Calculations on a metal with a share of the trapped electrons at an O vacancy holding one H (charge -1; with two electrons trapped on metals) in gallium zinc oxide (amorphous, 2 Ga per 1 Zn) with HSE06 ΔSCF on r2SCAN geometries (remark: not checked against measurements; a learned potential made the glass; some sites may ionize in a larger cell; some sites include a lasting rearrangement of the glass) yield a Ga 2p XPS BE shift variability between sites where the probed atom is Ga (1 SD, n = 40) of 0.26 eV and a Zn 2p XPS BE shift variability between sites where the probed atom is Zn (1 SD, n = 11) of 0.35 eV.
With HSE06 ΔSCF on r2SCAN geometries, we obtain for the nearest metal to an H on metal at an O vacancy holding two H (charge +2) in a-InGaZnO (In:Ga:Zn = 3:2:1) (remark: not checked against measurements; a learned potential made the glass) a Ga 2p XPS BE shift variability between sites where the probed atom is Ga (1 SD, n = 4) of 0.12 eV.
Calculations on a metal with a share of the trapped electrons at an O vacancy holding one H (charge -1; with two electrons trapped on metals) in gallium zinc oxide (amorphous, 1 Ga per 2 Zn) with HSE06 ΔSCF on r2SCAN geometries (remark: not checked against measurements; a learned potential made the glass; some sites may ionize in a larger cell; some sites include a lasting rearrangement of the glass; most sites are probably less stable than at charge +1) yield a Ga 2p XPS BE shift variability between sites where the probed atom is Ga (1 SD, n = 18) of 0.36 eV and a Zn 2p XPS BE shift variability between sites where the probed atom is Zn (1 SD, n = 25) of 0.33 eV.